crystal & symmetry & system & theory & remark & result \\
\hline
free pair of neutral germanium and hafnium atoms & - & lowest electronic state found, the interaction energy over the bare nuclei's repulsion & scalar-relativistic r2SCAN & not checked against measurements & ratio of the interatomic potential to the unscreened nuclear Coulomb repulsion at 0.35 Å 0.0847; ratio of the interatomic potential to the unscreened nuclear Coulomb repulsion at 0.4 Å 0.0654; ratio of the interatomic potential to the unscreened nuclear Coulomb repulsion at 0.45 Å 0.0515; ratio of the interatomic potential to the unscreened nuclear Coulomb repulsion at 0.5 Å 0.0411; ratio of the interatomic potential to the unscreened nuclear Coulomb repulsion at 0.6 Å 0.0263; ratio of the interatomic potential to the unscreened nuclear Coulomb repulsion at 0.7 Å 0.0168 \\
amorphous 2:1:2 indium-gallium-zinc oxide & - & O atom (bonded to 1 In and 2 Zn; 3.56 Å from the defect) at an O vacancy (charge 0; the missing O was bonded to 2 In and 2 Zn; nearest metals In at 2.0 Å, In at 2.2 Å, Zn at 2.6 Å, Zn at 3.1 Å and In at 3.7 Å) & DFT (r2SCAN) & such values missed their lab check; a learned potential made the glass; it may ionize in a larger cell & NQCC C_Q for ¹⁷O 4.19 MHz; quadrupole asymmetry parameter η 0.80 \\
Si2N2O & Cmc2_1 & Fe_Si center, charge 0, spin 2, about C1 symmetry, nucleus: N with 2 Si at 1.70 Å and 1 Fe at 1.88 Å, 1.88 Å from the atom with the most spin & PBEsol on HSE06 geometries & - & isotropic hyperfine parameter A_iso of ¹⁴N 7.66 MHz; axial part b of the ¹⁴N hyperfine interaction (A∥ = a_iso + 2b) -1.29 MHz; ¹⁴N nuclear quadrupole coupling constant -1.10 MHz; net spin within the atom's Voronoi cell 0.225 electrons \\
the aqueous conversion of [Cu(C3H3O4)(H2O)2] (distorted T-shaped, singlet, ligand bound by 1 carboxyl O, protonated at carboxyl O) to [Cu(C3H3O4)(H2O)3] (tetrahedral, singlet, ligand bound by 1 carboxyl O, protonated at carboxyl O) & - & balanced by liquid water; ligand, in any protonation state: malonate & r2SCAN-D4/SMD//B3LYP-D4 with no outer waters & not checked against measurements & standard Gibbs free energy change at 25 °C 9.6 kJ/mol \\
a-Ga-Zn-O (cation ratio Ga:Zn = 1:1) & - & O atom (bonded to 1 Ga and 2 Zn; 2.48 Å from the defect) at interstitial H (charge +1; as a hydroxyl; nearest metals Zn at 2.3 Å, Zn at 2.4 Å, Zn at 2.5 Å, Zn at 2.8 Å and Zn at 3.2 Å) & DFT (r2SCAN) & such values missed their lab check; a learned potential made the glass & NQCC C_Q for ¹⁷O 4.21 MHz; quadrupole asymmetry parameter η 0.42 \\
cubic BAs & - & P_B center & hybrid DFT (HSE06) & unreliable, as a larger cell changes the relaxation energy greatly & avg. phonon energy (h⁺ capture at q = +1) 43 meV \\
near-interface C_Si in SiO2/4H-SiC (polar faces) & - & 1.4 Å into the 4H-SiC from interface 2, the C face, (000-1), of 4H-SiC against SiO2, at a site bonded to 4 C & TASK & one site in one model; includes a wider rearrangement of the stack; the same calculation in HSE06 missed its lab check & trap energy ET − EV for the +2/0 transition, with EV of 4H-SiC 0.27 eV \\
amorphous In-Ga oxide (In:Ga = 1:1) & - & O atom (bonded to 3 In and 1 Ga; 2.52 Å from the defect) at an O vacancy holding two H (charge 0; as two H on metals; the missing O was bonded to 1 In and 2 Ga; nearest metals Ga at 1.9 Å, Ga at 2.0 Å, In at 2.2 Å, In at 3.5 Å and Ga at 3.7 Å) & LAK on r2SCAN geometries & such values missed their lab check; a learned potential made the glass & NQCC C_Q for ¹⁷O 3.03 MHz \\
a-InGaZnO4 & - & In atom (bonded to 6 O; 3.52 Å from the defect) at an O vacancy (charge +2; the missing O was bonded to 3 In and 1 Zn; nearest metals In at 2.2 Å, Zn at 2.3 Å, In at 2.4 Å, In at 2.6 Å and Ga at 3.1 Å) & LAK on r2SCAN geometries & such values missed their lab check, which had only other elements; a learned potential made the glass & C_Q(¹¹⁵In) -161 MHz \\
the aqueous cleavage of the Si-N bond of Si(NH2)2F-NHSiH3 (a cluster model of silicon nitride) by H3PO4 & - & 3 further explicit waters, etchant at 1 mol/L, associative path & DLPNO-CCSD(T)/CBS//B3LYP-D4 plus ωB97M-V/SMD solvation & this method missed its lab check & G_rel of the 3rd intermediate (adduct, T = 25 °C, zero at isolated reactants) -43.8 kJ/mol; fourth transition-state free energy with respect to infinitely separated reactants (3 hydrogen transfers, 25 °C) -34.1 kJ/mol; ΔG(INT4) vs. separated reactants (adduct, 25 °C) -86.8 kJ/mol; Gibbs free energy of the fifth transition state (Si–N bond cleavage) relative to the separated reactants at 25 °C -60.6 kJ/mol; Gibbs energy ΔG of the post-reactive complex relative to the reactants at infinite separation (25 °C) -85.8 kJ/mol \\
L12 Pt3Ag & Pm-3m & - & DFT (r2SCAN) & not checked against measurements & fraction of the Fermi surface area on open sheets 62 %; closed electron pocket share of the Fermi surface area 22 %; closed hole pocket share of the Fermi surface area 16 % \\
SiO2 & - & lattice O atom given an initial recoil energy, α-quartz structure, bonded to 2 Si, 180-atom cell at 0 K, kicked about 3° off the line of one of its bonds, away from that neighbour, 43° from pointing at a bonded neighbour, 109° from the c axis, on a line that passes 1.1 Å from the Si atom 1.2 Å ahead, one trajectory after a recoil of 18.8 eV & DFT (r2SCAN) & not checked against measurements & total formation energy of the relaxed residual defects 8.23 eV \\
pristine Cu(111) & - & ordered monolayer of the phosphonic acid C4H11O3P (R-PO(OH)2 → RPO3* + H2, R = butyl) & BEEF-vdW on rev-vdW-DF2 geometries & not checked against measurements; a small difference, which magnifies errors & energy change per molecule added on taking the packing density from 3.64 to 4.55 per nm² (negative if energy is released) -2.1 eV \\
hydroxylated α-Al2O3(0001), with 15.3 bridging OH per nm² & - & band of the O-H stretch of weakly hydrogen-bonded OH bonded to two Al (2 modes per cell) at the reacting site after the step O-H* + SiMe3(NMe2) → O-SiMe3* + HNMe2, 1.4 nm² cell & rev-vdW-DF2 & not checked against measurements; the product may have lower forms & infrared intensity per cell for polarization perpendicular to the surface 92 km/mol \\
SiH2(NMe2)2 adsorbed on bare NiAl(110) & - & coverage 1.08 per nm², intact & vdW-DF2 & - & shortest adsorbate–surface Si–Ni distance 2.37 angstrom \\
ZrO2 with the monoclinic P21/c structure and dual cation substitution by Sr (6.25%) and Mo (6.25%) & - & stress-free, one quasi-random Zr28Sr2Mo2O64 cell & DFT-PBEsol & not checked against measurements & shortest lattice parameter of the pseudocubic cell 5.149 angstrom; middle pseudocubic lattice parameter 5.236 angstrom; longest pseudocubic lattice constant 5.305 angstrom \\